Computed values

Crystal	Space group	Case	Functional	Remark	Result
tetragonal Mg2Zr2Al	I4/mmm, tetragonal	-	HSE	without LO-TO splitting	ω_max(Γ) 313 cm^-1
cubic Rb2HgF6	Fm-3m, cubic	-	vdW-DF-cx	-	formation energy -1.97 eV atom⁻¹
cubic YPdP	F-43m, cubic	-	M06	-	theoretical band gap E_g 1.64 eV
cubic Nb2MoRh	Fm-3m, cubic	-	PET-OMAD-S (machine-learned potential)	without LO-TO splitting	ω_max(Γ) 208 cm^-1
monoclinic VSnS2Se2	Pm, monoclinic	at 6 GPa	DFT-LDA	-	net spin moment 0.11 Bohr magnetons per atom
cubic double perovskite Sr2AlTaO6	-	under uniaxial strain of +2.4% in the [001] direction	HSE06+BSE	-	E_B of the lowest-lying direct exciton 0.632 eV; refractive index at λ = 589 nm from the Bethe–Salpeter equation 2.115
cubic ordered Sn0.125Si0.875C	F-43m, cubic	-	PET-OMAD-S (machine-learned potential)	-	bulk modulus 201 GPa
monoclinic Ba6S5Te	C2/m, monoclinic	shear strain of +4.5% between the [001] and [010] directions	GGA-PBEsol	-	energy relative to the unstrained structure 5.127 meV per atom; shear stress 1.094 GPa
monoclinic CsKPb2O3	C2, monoclinic	-	GGA-PBEsol	-	static dielectric constant κ 10.7
ScGaIn2S6	Pm	on the lattice of ScGaBi2S6	HSE	-	theoretical direct gap E_g,dir 2.611 eV
cubic KTlZn2F6	Fm-3m, cubic	-	r²SCAN	-	energy relative to the composition-weighted average of KZnF3 and TlZnF3 in their Pm-3m forms 1.203 meV per atom
trigonal ordered Sn0.25Ge0.75Pb2	P3m1, trigonal	-	rSCAN	doubtful: it includes the strain energy of another functional's geometry	formation energy 0.20 eV atom⁻¹
monoclinic GaAlS2Se	Cm, monoclinic	-	rVV10	without LO-TO splitting	ω_max(Γ) 472 cm^-1
trigonal Ga2NAs	P3m1, trigonal	(0001) in-plane biaxial strain of +1%	r²SCAN	-	density of electronic states g(E) within roughly 0.2 eV on either side of the Fermi level 0.107 states/eV per atom; direction-averaged ω_p 2.231 eV; unscreened plasma energy in the basal plane 2.460 eV; ħω_p,c 1.681 eV; ρ_0λ averaged over transport directions 54.82 10⁻¹⁶ Ω m²; resistivity–mean free path product in the basal plane 43.60 10⁻¹⁶ Ω m²
rhombohedral RbYIn2Cl6	R3, rhombohedral	-	r²SCAN	-	electron band mass 1.08 m0
Ti2Sn3S4Se6	P3m1	-	PET-OMat-S+D3(BJ) (machine-learned potential)	-	average volume per atom 22.7 Å³/atom
trigonal HfW3C2As2	P3m1, trigonal	lattice fixed to that of HfTa3C2As2	OFR2	-	density of electronic states g(E) within roughly 0.2 eV on either side of the Fermi level 0.491 states/eV per atom
orthorhombic Li3IrO4	Cmmm, orthorhombic	-	RPA@r2SCAN	not the ground state	formation energy -1.59 eV atom⁻¹
monoclinic CaCd2Ga2N4	Cm, monoclinic	-	PET-OMat-S (machine-learned potential)	-	bulk modulus 106 GPa
ZnGePAs	Cc	-	CAM-B3LYP	-	bulk modulus 79 GPa
rhombohedral TlGaCl6	R-3, rhombohedral	-	r2SCAN+D3(BJ)-ATM	-	hole effective mass m_h* harmonically averaged over directions 1.973 m0
HfMoTiN3	P-3m1	-	PET-OMAD-S (machine-learned potential)	-	average volume per atom 10.2 Å³/atom
cubic Ca2PdAu	Fm-3m, cubic	(110) in-plane biaxial strain of -0.5%	GGA-PBEsol	-	lowest optical phonon frequency at Γ (imaginary shown as negative) 55.83 cm^-1
rhombohedral BaMgS2O8	R-3, rhombohedral	(10-10) in-plane biaxial strain of +2.4%	r2SCAN+D3(BJ)-ATM	-	theoretical direct gap E_g,dir 6.845 eV